Cu2Se4SiTl (I-42m, #121) by r2SCAN+rVV10 -> calculated bandgap energy 0.0 eV
CsNaS (P63/mmc, #194) by HSE06 -> calculated bandgap energy 3.2 eV
AsPS3 (P21/c, #14) by HSE06 -> calculated bandgap energy 3.0 eV
Ti2TaAu2B4 (P-3m1) by r2SCAN -> calculated bandgap energy 0.0 eV
AgF48N8O16P7 (Cmmm, #65) by DD-r2SCANH with spin-orbit coupling -> calculated bandgap energy 7.3 eV
kyanite (Al2O5Si) by HSE06 -> calculated bandgap energy 7.7 eV; vs measured: band gap 9.4 eV (kyanite, 300 K, normal-incidence specular reflectance)
SnSe2 (I-42d) by r2SCAN+rVV10 -> calculated bandgap energy 1.5 eV; vs measured: SnSe2 (trigonal, P-3m1): band gap 0.97 eV
Ga2In4O9 (C2/c, #15) by HSE06 -> calculated bandgap energy 3.0 eV
AlBeGa4Ir6 (P21, #4) by r2SCAN -> calculated bandgap energy 0.0 eV
Cd7Mg16S16Se8Sn (P1, #1) by HSEsol -> calculated bandgap energy 2.2 eV
Ag4Ga4Mg7PbSe16 (P1, #1) by HSEsol -> calculated bandgap energy 1.4 eV
Cr5S8 (C2/m, #12) by HSE06 -> calculated bandgap energy 0.0 eV
NbO4Tl3 (Pmn21, #31) by HSE06 -> calculated bandgap energy 2.8 eV
Ga20MnO48Y11 (C2, #5) by r2SCANh -> calculated bandgap energy 2.7 eV
SnTe20Zn19 (I-4, #82) by HSE06 -> calculated bandgap energy 1.4 eV
hexagonal α-aluminum sulfide by HSE06 -> calculated bandgap energy 3.9 eV; vs measured: band gap 4.1 eV